Calculated properties

r2SCAN+rVV10 run on Ba2CuZrS5 in Cmc21 finished: ρλ along the worst axis = 721 ×10⁻¹⁶ Ω m²
DFT-r2SCAN run on Ba2LaMg in P4mm finished: ρλ along the worst axis = 122 ×10⁻¹⁶ Ω m², current spin polarization = 14 %
DFT-r2SCAN run on LiScPd2 in P4/mmm finished: ρλ along the worst axis = 16.4 ×10⁻¹⁶ Ω m²
DFT-r2SCAN run on Ti3TaC2N2 in R-3m finished: ρλ along the worst axis = 8.48 ×10⁻¹⁶ Ω m²
DFT-r2SCAN run on Sr5GeSi2 in I4/mcm finished: ρλ along the worst axis = 483 ×10⁻¹⁶ Ω m²
DFT-r2SCAN run on Y2Pt2Sn in Cmmm finished: ρλ along the worst axis = 19.5 ×10⁻¹⁶ Ω m²
DFT-r2SCAN run on ScPt5Al in P4/mmm finished: ρλ along the worst axis = 13.7 ×10⁻¹⁶ Ω m²
r2SCAN+rVV10 run on Co2TeSe3 in C2/m finished: ρλ along the worst axis = 41.6 ×10⁻¹⁶ Ω m²
DFT-r2SCAN run on ZrMnP in Pnma finished: ρλ along the worst axis = 57.5 ×10⁻¹⁶ Ω m², current spin polarization = -30 %
DFT-r2SCAN run on Pd3Au5 in Cmmm finished: ρλ along the worst axis = 11.7 ×10⁻¹⁶ Ω m²
DFT-r2SCAN run on Ni2RhGa3 in P4/mmm finished: ρλ along the worst axis = 13.0 ×10⁻¹⁶ Ω m²
DFT-r2SCAN run on CeRh in Cmcm finished: ρλ along the worst axis = 14.5 ×10⁻¹⁶ Ω m², current spin polarization = -15 %
DFT-r2SCAN run on YThPt6 in P4/mmm finished: ρλ along the worst axis = 24.0 ×10⁻¹⁶ Ω m²
DFT-r2SCAN run on Ca2LaZn2Ga2 in R-3m finished: ρλ along the worst axis = 27.4 ×10⁻¹⁶ Ω m²
DFT-r2SCAN run on Zr12InSn3 in P4/mmm finished: ρλ along the worst axis = 19.4 ×10⁻¹⁶ Ω m²
DFT-r2SCAN run on Ti5VCo6 in Immm finished: ρλ along the worst axis = 16.5 ×10⁻¹⁶ Ω m², current spin polarization = 43 %